Computed values

We ran r²SCAN on a freestanding sheet of hafnium tin telluride (HfSn2Te6) and found that its density of states within about 0.4 eV of the Fermi level is 0.311 states/eV per atom.
We ran GGA-PBE on a neutral Te interstitial in WSTe (P3m1) (36-atom cell) and found that its density of states within about 0.4 eV of the Fermi level is 0.088 states/eV per atom.
We ran r²SCAN on niobium vanadium nitride (NbVN2) (P-6m2, no. 187) and found that its density of states within about 0.4 eV of the Fermi level is 0.146 states/eV per atom.
We ran r²SCAN on Cl_O in cesium osmium oxide (CsOs2O6) (I4_1/amd, no. 141) (1 out of 24) and found that its density of states within about 0.4 eV of the Fermi level is 0.516 states/eV per atom.
We ran r²SCAN on Br_S in B1 scandium monosulfide (1 out of 16) and found that its density of states within about 0.4 eV of the Fermi level is 0.533 states/eV per atom.
When Nb substituting for Ta in TiTaSi2 (P-6m2) (1 in 9) is calculated with r²SCAN, the density of states within about 0.4 eV of the Fermi level is 0.459 states/eV per atom.
We ran r²SCAN on neutral Zr_Hf (site 2 of 2) in hafnium zirconium molybdenum nitride (Hf2Zr3MoN6) (Pm, no. 6) (simulation box of 24 atoms) and found that its density of states within about 0.4 eV of the Fermi level is 0.366 states/eV per atom.
We ran GGA-PBE on Al_Si in trimolybdenum silicide (Mo3Si) (Fm-3m, no. 225) (1 out of 8) and found that its density of states within about 0.4 eV of the Fermi level is 0.754 states/eV per atom.
When Sn_Al (site 2 of 5) in Nb-Ti-Al compound NbTiAl10 (P312, no. 149) (1 out of 30) is calculated with LDA, the density of states within about 0.4 eV of the Fermi level is 0.581 states/eV per atom.
We ran GGA-PBEsol on B2 RuAl (Pm-3m) and found that its density of states within about 0.4 eV of the Fermi level is 0.755 states/eV per atom.
We ran GGA-PBEsol on Ta2WCN2 (Pm) and found that its density of states within about 0.4 eV of the Fermi level is 0.105 states/eV per atom.
We ran GGA-PBEsol on Zn_Al in aluminum diboride (AlB2) (P6/mmm, no. 191) (1 out of 18) (remark: doubtful) and found that its density of states within about 0.4 eV of the Fermi level is 0.103 states/eV per atom.
When neutral V_Si in ordered NiSi0.25Ge0.75 (Pm, no. 6) (simulation box of 32 atoms) is calculated with GGA-PBEsol, the density of states within about 0.4 eV of the Fermi level is 0.333 states/eV per atom.
We ran GGA-PBE on neutral V_C in Si2Ge5C (P3m1, no. 156) (simulation box of 32 atoms) and found that its density of states within about 0.4 eV of the Fermi level is 0.145 states/eV per atom.
We ran r²SCAN on O_C in tantalum vanadium carbide (TaVC) (P3m1, no. 156) (1 out of 9) and found that its density of states within about 0.4 eV of the Fermi level is 0.445 states/eV per atom.
When Ga_In in L12 Pt3In (Pm-3m, no. 221) (1 out of 8) is calculated with optB88-vdW, the density of states within about 0.4 eV of the Fermi level is 0.654 states/eV per atom.
When As substituting for Ge in Pt2GeSi (P21/m) (25% As) is calculated with WC, the density of states within about 0.4 eV of the Fermi level is 0.326 states/eV per atom.
We ran GGA-PBEsol on YRu3Si2 (P6/mmm) and found that its density of states within about 0.4 eV of the Fermi level is 0.815 states/eV per atom.
When tantalum tungsten sulfide (TaWS4) (Cm, no. 8) is calculated with r2SCAN+rVV10, the density of states within about 0.4 eV of the Fermi level is 0.255 states/eV per atom.
We ran r²SCAN on O substituting for N (next to 4 Ta and 2 W) in Ta3VW2N6 (Pmm2) (16.7% O) and found that its density of states within about 0.4 eV of the Fermi level is 0.463 states/eV per atom.
We ran GGA-PBEsol on CdCu3S4 (P3m1) and found that its density of states within about 0.4 eV of the Fermi level is 0.644 states/eV per atom.
When ordered Ba0.75Ca0.25 (P6_3/mmc, no. 194) is calculated with PBE+D4, the density of states within about 0.4 eV of the Fermi level is 1.550 states/eV per atom.
We ran LDA on the Ir-Co-Cu-Al compound IrCoCu2Al4 (Cmm2, no. 35) and found that its density of states within about 0.4 eV of the Fermi level is 0.104 states/eV per atom.
We ran GGA-PBE on a neutral Y vacancy in YRuBi (F-43m) (24-atom cell) and found that its density of states within about 0.4 eV of the Fermi level is 1.040 states/eV per atom.